Calculated properties

[LAK on r2SCAN geometries] amorphous ternary oxide containing indium and gallium in a mole ratio of 1 to 5, O atom (bonded to 3 Ga; 3.12 Å from the defect) at interstitial H (charge -1; as a hydroxyl; nearest metals Ga at 2.5 Å, Ga at 2.5 Å, Ga at 2.6 Å, Ga at 2.6 Å and Ga at 3.0 Å) (remark: such values missed their lab check; a learned potential made the glass; metals trap two of the electrons, and in HSE06 such forms are almost never as stable as charge +1): ¹⁷O quadrupolar coupling constant C_Q = 4.77 MHz
[HSE06 on r2SCAN geometries] amorphous ternary oxide containing indium and gallium in a mole ratio of 1 to 1, O atom (bonded to 1 In and 2 Ga; 3.12 Å from the defect) at an O vacancy (charge 0; the missing O was bonded to 2 In and 2 Ga; nearest metals In at 2.0 Å, Ga at 2.0 Å, Ga at 2.4 Å, In at 2.9 Å and In at 3.4 Å) (remark: such values missed their lab check; a learned potential made the glass): ¹⁷O quadrupolar coupling constant C_Q = 6.23 MHz
[LAK on r2SCAN geometries] amorphous form of InGaZnO4, O atom (bonded to 1 In, 2 Ga and 1 Zn; 2.59 Å from the defect) at an O vacancy holding one H (charge -1; as H on metal; the missing O was bonded to 2 Ga and 1 Zn; nearest metals Ga at 1.5 Å, Ga at 1.5 Å, Zn at 2.0 Å, Zn at 3.8 Å and In at 3.8 Å) (remark: such values missed their lab check; a learned potential made the glass; metals trap two of the electrons, and in HSE06 such forms are almost never as stable as charge +1): ¹⁷O quadrupolar coupling constant C_Q = 3.65 MHz
[LAK on r2SCAN geometries] amorphous ternary oxide containing gallium and zinc in a mole ratio of 1 to 2, O atom (bonded to 1 Ga and 3 Zn; 3.26 Å from the defect) at interstitial H (charge +1; as a hydroxyl; nearest metals Zn at 2.3 Å, Zn at 2.4 Å, Ga at 2.6 Å, Zn at 2.7 Å and Zn at 3.1 Å) (remark: such values missed their lab check; a learned potential made the glass; includes a lasting rearrangement of the glass): ¹⁷O quadrupolar coupling constant C_Q = 3.04 MHz